Calculated properties

## amorphous InGaZnO4, Ga atom (bonded to 4 O; 3.91 Å from the defect) at an O vacancy with one H 2.2 Å away (charge -1; as H on metal; the missing O was bonded to 1 Ga and 2 Zn; the metals nearest to the vacant site are Zn at 1.6 Å, Ga at 1.7 Å, Zn at 1.7 Å, Zn at 2.7 Å and Zn at 3.3 Å)
r2SCAN results
remark: such values missed their lab check; a learned potential made the glass; it may ionize in a larger cell; metals trap two of the electrons, and in HSE06 such forms are almost never as stable as charge +1
⁷¹Ga QCC (C_Q): -21.3 MHz
asymmetry parameter η of the electric field gradient tensor: 0.14

## substitutional Pt on the Cu site in amorphous Cu$_{50}$Zr$_{50}$, mean over sites
r2SCAN results
remark: not checked against measurements; a learned potential made the glass; some hops end in hardly any well; sites were chosen for an easy hop of the host's atom
migration barrier into a neighboring Cu vacancy: 1.03 eV

## Si$_{4}$O$_{5}$N$_{2}$/Si(001), Si atom (bonded to 2 N at 1.84 to 1.85 Å and 2 Si at 2.35 to 2.54 Å; 1.5 Å from the defect's centre; 1.4 Å into the amorphous Si4O5N2 from the interface) at an N vacancy (charge +1; 1.6 Å into the amorphous Si4O5N2 from the interface) in a stack
HSE06 ΔSCF results
remark: atoms' shifts narrowly missed their lab check; one small model of the interface; the frozen core made Si's shifts 12% too large in test molecules; includes this model's interface dipole
Si 2p core-level shift relative to the mean binding energy inside defect-free Si: 2.57 eV

## aqueous conversion of [Ge(C2H3O2)2(OH)3]⁻ (trigonal bipyramidal, singlet, ligand bound by 2 carboxyl O) to [Ge(C2H3O2)2(OH)3(H2O)]⁻ (octahedral, singlet, ligand bound by 2 carboxyl O), balanced by liquid water; ligand, in any protonation state: acetate
ωB97M-V/SMD//B3LYP-D4 with 12 explicit outer waters and a learned potential's vibrations results
remark: not checked against measurements; unsure by about 10 kJ/mol
standard-state Gibbs free energy change (25 °C): 21.0 kJ/mol

## monoclinic HfO$_{2}$ (P2$_{1}$/c), La on the Hf site next to S on the O site, charge 0, spin 1/2, on the O site with 3 Hf at a mean 2.08 Å, about C1 symmetry
HSE06 results
remark: this charge is never the stable one
spin population summed over all Hf atoms: 0.00 electrons
spin population summed over all La atoms: 0.03 electrons
spin population summed over all O atoms: 0.42 electrons
spin population summed over all S atoms: 0.55 electrons

## near-interface O vacancy complexed with 2 H atoms at o-Hf$_{0.5}$Zr$_{0.5}$O$_{2}$(100)/a-SiO$_{2}$, 1.8 Å into the orthorhombic Hf0.5Zr0.5O2 from interface 1
r2SCAN results
remark: one site in one model; the passivant doesn't stay bonded at the defect; the defect moves or rebonds away from this site; this method missed its lab check
oxygen-hydrogen bond length, charge state +4: 0.964 Å
harmonic O-H stretching-mode wavenumber (q = +4): 3781 cm⁻¹
anharmonic O-H stretch vibration wavenumber, q = +4: 3609 cm⁻¹
harmonic O–D stretching frequency, charge state +4: 2753 cm⁻¹
anharmonic O-D stretch wavenumber at charge state +4: 2660 cm⁻¹

## O/Ir(100), 1.7 O atoms/nm², most stable site
BEEF-vdW on rescaled rev-vdW-DF2 geometries results
remark: the same calculation in rev-vdW-DF2 missed its lab check on pure metals; the real surface reconstructs, unlike this one
O adsorption energy E$_{ads}$ referenced to gas-phase H$_{2}$O minus H$_{2}$ (negative values are exothermic): 0.53 eV

## the reaction Al(acac)* → Al* + acac* on Al/Cu-terminated η2-CuAl(001) (axes b < c < a), acac: acetylacetonate
r²SCAN+rVV10//rev-vdW-DF2 results
remark: this method puts whole depositions too far uphill
ΔE$_{rxn}$ (species adsorbed separately): 0.54 eV

## BN (F-43m), native B interstitial, net spin 1 μB at charge +2 and 0 μB at charge +1
DD-r²SCAN results
remark: one charge is never the lowest (negative U); one vibration describes it poorly; such values missed their lab check
Huang-Rhys parameter for charge state +2, from the relaxed geometry of charge state +1: 13
effective phonon energy at charge +2, +2/+1 configuration coordinate: 90 meV
Huang-Rhys parameter for charge state +1, from the relaxed geometry of charge state +2: 30
effective phonon energy at charge +1, +2/+1 configuration coordinate: 93 meV

## GaP, Pd on the Ga site, net spin 1 μB at charge -2 and 0 μB at charge -3
HSE06 results
triple acceptor level (2-/3-) above E$_{v}$: 2.01 eV
triple acceptor level (2-/3-) below E$_{c}$: 0.25 eV

## pristine Al(111) slab, band of the Al-Cl stretch of Cl bonded to Al and Mo (the higher in wavenumber of 2 such; 2 modes per cell) at the reacting site after the step MoCl4* → MoCl3* + Cl* (earlier: MoCl5 dissociates at its bond to Cl), 1.1 nm² cell
r²SCAN+rVV10 results
remark: such values missed their lab check in r2SCAN+rVV10; the product may have lower forms
intensity-weighted average harmonic wavenumber: 444 cm⁻¹

## amorphous In-Ga-Zn oxide (In:Ga:Zn = 5:1:6), O atom (bonded to 3 In and 1 Zn at 2.04 to 2.36 Å), defect-free, quenched sample 7
r²SCAN with semicore states results
remark: such values missed their lab check; a learned potential made the glass; the sign means little, as η is near 1
¹⁷O NMR quadrupolar coupling parameter C_Q: -2.56 MHz

## amorphous In-Ga-Zn-O (In:Ga:Zn = 1:1:2), Zn atom (bonded to 4 O; 3.53 Å from the defect) at an O vacancy holding one H (charge -1; as H on metal; the missing O was bonded to 1 In and 3 Zn; nearest metals Zn at 1.7 Å, In at 1.8 Å, Zn at 2.2 Å, Zn at 2.5 Å and Zn at 3.5 Å)
LAK on r²SCAN geometries results
remark: such values missed their lab check; a learned potential made the glass; it may ionize in a larger cell; metals trap two of the electrons, and in HSE06 such forms are almost never as stable as charge +1
⁶⁷Zn quadrupolar coupling constant C_Q: -15.2 MHz

## Ba$_{4}$Hf$_{3}$O$_{10}$ (Ruddlesden-Popper), (001) film at -2% biaxial strain, space group Cmce
r²SCAN+rVV10 results
remark: not checked against measurements
strain energy relative to the unstrained cell: 234.9 meV per formula unit
⟨σ$_{∥}$⟩ (tension positive): -7.2 GPa

## Re (P63/mmc), free-standing 0.64 nm diameter [2-1-10] nanowire, 6 atoms per repeat, 300 K, current along the wire
PBEsol on rescaled r²SCAN geometries results
remark: not checked against measurements
ballistic-limit conductance (chemical potential shift Δμ = -0.2 eV): 5.14 G₀
ballistic-limit conductance (chemical potential shift Δμ = -0.1 eV): 5.05 G₀
ballistic-limit conductance (chemical potential shift Δμ = +0.1 eV): 5.77 G₀
ballistic-limit conductance (chemical potential shift Δμ = +0.2 eV): 5.04 G₀

## NbSi$_{2}$ (P6$_{2}$22), unsupported 1.2-nm-thick nanosheet with (10-10) faces, made, 17 atomic layers, both faces Si-terminated and cut 0.66 Å above the next Si layer, 300 K, current along [1-210], by projection on atomic spheres
r2SCAN results
layer-resolved ballistic conductance fraction (layer 7 from the top, Si plane): 1.2 %
layer-resolved ballistic conductance fraction (layer 8 from the top, Si plane): 0.8 %
layer-resolved ballistic conductance fraction (layer 9 from the top, Nb plane): 14.2 %
layer-resolved ballistic conductance fraction (layer 10 from the top, Si plane): 0.6 %
layer-resolved ballistic conductance fraction (layer 11 from the top, Si plane): 1.3 %
layer-resolved ballistic conductance fraction (layer 12 from the top, Nb plane): 11.4 %